Simulation summary

DFT-r2SCAN predicts that Pd<sub>5</sub>Sn (space group Cmme) has an electric field gradient V<sub>zz</sub> at Sn of -2.24 ×10²¹ V/m² and a tin electric field gradient (EFG) asymmetry parameter of 0.33.

r²SCAN+rVV10 gives CsYSnBr<sub>6</sub> (space group P312) an electric field gradient V<sub>zz</sub> at Sn of 0.13 ×10²¹ V/m², a tin electric field gradient (EFG) asymmetry parameter of 0.00, an electric field gradient V<sub>zz</sub> at Br of -10.1 ×10²¹ V/m², a bromine electric field gradient (EFG) asymmetry parameter of 0.63, a Br quadrupolar coupling constant C<sub>Q</sub> (absolute value) of 75.6 MHz and a highest Br NQR frequency of 40.2 MHz.

r²SCAN+rVV10 predicts that SrSn<sub>2</sub>Te<sub>3</sub> (space group Pmc2<sub>1</sub>) has an electric field gradient V<sub>zz</sub> at Sr of 3.31 ×10²¹ V/m², a strontium electric field gradient (EFG) asymmetry parameter of 0.46, a Sr quadrupolar coupling constant C<sub>Q</sub> (absolute value) of 24.4 MHz and a highest Sr NQR frequency of 4.00 MHz.

r²SCAN+rVV10 predicts that CaY<sub>5</sub>Te<sub>6</sub> (space group C2/m) has an electric field gradient V<sub>zz</sub> at Ca of -0.17 ×10²¹ V/m², a calcium electric field gradient (EFG) asymmetry parameter of 0.01, a Ca quadrupolar coupling constant C<sub>Q</sub> (absolute value) of 0.171 MHz and a highest Ca NQR frequency of 0.037 MHz.

DFT-r2SCAN predicts that Y<sub>2</sub>Pd<sub>2</sub>Ge (space group C2/c) has an electric field gradient V<sub>zz</sub> at Y of -4.78 ×10²¹ V/m², an yttrium electric field gradient (EFG) asymmetry parameter of 0.28, an electric field gradient V<sub>zz</sub> at Pd of 16.0 ×10²¹ V/m², a palladium electric field gradient (EFG) asymmetry parameter of 0.39, a Pd quadrupolar coupling constant C<sub>Q</sub> (absolute value) of 256 MHz and a highest Pd NQR frequency of 74.5 MHz.

DFT-r2SCAN predicts that La<sub>4</sub>Cu<sub>2</sub>Au<sub>5</sub> (space group P2/m) has an electric field gradient V<sub>zz</sub> at Cu of 5.70 ×10²¹ V/m², a copper electric field gradient (EFG) asymmetry parameter of 0.37, a Cu quadrupolar coupling constant C<sub>Q</sub> (absolute value) of 30.3 MHz and a highest Cu NQR frequency of 15.5 MHz.

DFT-r2SCAN gives Zr<sub>4</sub>SnC<sub>2</sub>Te (space group P-6m2) an electric field gradient V<sub>zz</sub> at Sn of -31.9 ×10²¹ V/m², a tin electric field gradient (EFG) asymmetry parameter of 0.00, an electric field gradient V<sub>zz</sub> at C of 0.15 ×10²¹ V/m², a carbon electric field gradient (EFG) asymmetry parameter of 0.00, an electric field gradient V<sub>zz</sub> at Te of 11.4 ×10²¹ V/m² and a tellurium electric field gradient (EFG) asymmetry parameter of 0.00.

DFT-r2SCAN predicts that Sr<sub>2</sub>MgAu<sub>2</sub> (space group Immm) has an electric field gradient V<sub>zz</sub> at Sr of -1.32 ×10²¹ V/m², a strontium electric field gradient (EFG) asymmetry parameter of 0.35, a Sr quadrupolar coupling constant C<sub>Q</sub> (absolute value) of 9.72 MHz, a highest Sr NQR frequency of 1.60 MHz, an electric field gradient V<sub>zz</sub> at Mg of 1.87 ×10²¹ V/m² and a magnesium electric field gradient (EFG) asymmetry parameter of 0.21.